Calculated properties

compound, space group, case, functional, remark, result
gas-phase dissociative electron attachment e⁻ + nBuSH → CH3CH2CH2CHSH + H⁻, -, parent molecule: 1-butanethiol, PBE0-D3(BJ)//ωB97X-D3(BJ), not checked against measurements, thermochemical threshold Eth(0 K) 3.21 eV
SiHI(a) → SiI(a) + H(a) on the (110) face of CsCl-prototype RuSi terminated by both Ru and Si, -, -, r2SCAN+rVV10//rev-vdW-DF2, the same calculation in rev-vdW-DF2 missed its lab check, Ea from the adsorbed reactant 0.34 eV
amorphous InGaZnO₄ quenched at 3 K/ps, -, "Ga atom (bonded to 4 O; 2.69 Å from the defect) at interstitial H (charge -1; as a hydroxyl; nearest metals Ga at 2.4 Å, In at 2.7 Å, Ga at 2.7 Å, In at 2.9 Å and Ga at 3.2 Å)", LAK on r2SCAN geometries, "such values missed their lab check; a learned potential made the glass; it may ionize in a larger cell; metals trap two of the electrons, and in HSE06 such forms are almost never as stable as charge +1", ⁷¹Ga quadrupolar coupling constant C_Q 11.8 MHz
C interstitial near the SiO₂/4H-SiC(11-20) interface, -, "0.9 Å into the amorphous SiO2 from interface 1, bonded to 1 C + 1 O at charge +2, bonded to 1 O at charge -2", r2SCAN meta-GGA, one site in one model; includes a wider rearrangement of the stack; the defect moves or rebonds away from this site; not converged with the cell's size; its depth differs with its charge; the same calculation in HSE06 missed its lab check, U_eff (q = 0) 3.53 eV; U_eff (q = -1) -0.96 eV
amorphous In-Zn oxide (In:Zn = 1:2), -, "O atom (bonded to 1 In and 2 Zn; 2.69 Å from the defect) at interstitial H (charge -1; as a hydroxyl; nearest metals Zn at 2.3 Å, Zn at 2.6 Å, Zn at 2.6 Å, Zn at 2.6 Å and Zn at 2.7 Å)", r2SCAN meta-GGA, "such values missed their lab check; a learned potential made the glass; it may ionize in a larger cell; metals trap two of the electrons, and in HSE06 such forms are almost never as stable as charge +1", C_Q (e²qQ/h) of ¹⁷O 3.72 MHz; quadrupolar asymmetry parameter ηQ 0.47
bare InP (110) substrate, -, "surface In atom (bonded to 3 P, and to Cl of the adsorbate; 0.3 Å below the adsorbate-free surface's top heavy atom) beside the adsorbed product of the step HfCl4 → HfCl3* + Cl*, 0.68 nm⁻² coverage", r2SCAN ΔSCF on r2SCAN+rVV10 geometries, "its lab check passed, but had no case like this; its calibration, in a metal, may not carry over; the product may have lower forms", "In 3d5/2 binding energy (referenced to the vacuum level of the adsorbate-free surface, calibrated to one measured line) 449.29 eV"
an isolated pair of neutral S and Ru atoms, -, "lowest electronic state found, spin-unrestricted", scalar-relativistic CCSD(T), unlike r2SCAN's, net unpaired electron count at an internuclear distance of 1.2 Å 0.00; net unpaired electron count at an internuclear distance of 1.6 Å 0.00
Heusler AlCu₂Hf, #225, r2SCAN-relaxed structure, HSE06 hybrid DFT, -, ⟨vF⟩ 9.40 ×10⁵ m/s
Ta(C₂H₄)I₄(ads) on Al₃Ta(110) with Al termination, -, -, r2SCAN+rVV10//rev-vdW-DF2, the same calculation in rev-vdW-DF2 missed its lab check, "ΔEf [Ta(s), CH₄(g), HI(g), H₂(g) reference] -3.19 eV"
gas-phase dissociative ionization e⁻ + WCl5(OiPr) → WCl4(OiPr) + Cl⁺ + 2 e⁻, -, -, ωB97M-V//ωB97X-D3(BJ), not checked against measurements, thermochemical threshold Eth(0 K) 15.04 eV
a single Ru adatom on Ru(0001) with a quarter monolayer of C, -, -, RPBE, "the same calculation in r2SCAN+rVV10 missed its lab check on metal adatoms; the adatom is metastable, as it's lower once it enters or rearranges the surface; the added element's arrangement is assumed", adsorption energy referenced to the isolated gas-phase atom (negative if bound) -5.149 eV
Ti(O)H + H⁺ + 2e⁻ channel in the electron ionization of gas-phase Ti(O)H₂, -, -, ωB97M-V//ωB97X-D3(BJ), "not checked against measurements; unsure, as CCSD(T) disagrees", thermochemical threshold Eth(0 K) 16.02 eV
an isolated pair of neutral Mn and Ru atoms, -, "lowest electronic state found, the interaction energy over the bare nuclei's repulsion", scalar-relativistic r2SCAN, not checked against measurements, φ(r = 0.6 Å) 0.0373; φ(r = 0.7 Å) 0.0235; φ(r = 0.8 Å) 0.0150; φ(r = 0.9 Å) 0.00974; φ(r = 1 Å) 0.00634; φ(r = 1.1 Å) 0.00407
gas-phase ion-pair formation e⁻ + Zr(NMe2)(OH)2 → Zr(OH)2⁺ + NMe2⁻ + e⁻, -, -, B2GP-PLYP-D3(BJ)//ωB97X-D3(BJ), not checked against measurements, thermochemical threshold Eth(0 K) 9.79 eV
amorphous oxide with a metal composition of In:Ga:Zn = 3:1:2, -, "O atom (bonded to 1 In, 1 Ga and 3 Zn; to 1 Ga and 3 Zn without the defect; 3.02 Å from the defect) at an O vacancy (charge 0; the missing O was bonded to 1 In, 2 Ga and 1 Zn; nearest metals In at 1.7 Å, Ga at 2.0 Å, Zn at 2.1 Å, Ga at 2.2 Å and In at 3.7 Å)", LAK on r2SCAN geometries, such values missed their lab check; a learned potential made the glass; it may ionize in a larger cell, C_Q (e²qQ/h) of ¹⁷O 2.29 MHz
"amorphous Si₃N₄, surface groups: 4.3 NH₂/nm² + 4.3 NH/nm²", -, "reaction N-H* + Hf(OtBu)4 → N-Hf(OtBu)3* + tBuOH (Hf(OtBu)4 = tetrakis(tert-butoxo)hafnium) at a full inhibitor layer of acetylacetone (enol) (bound by Hacac + NH2* → C5H7O2* + NH3; 3.4 per nm²), less one molecule per cell,, 1.16 nm² surface unit cell", optB88-vdW//r2SCAN+rVV10, not checked against measurements; a higher saddle may lie on the way; crowded by its periodic images; its edge-sharing tetrahedra may be unusually reactive; one patch of a glass that a learned potential made; the slab has a lower form, ΔE‡ (from the adsorbed state) 3.94 eV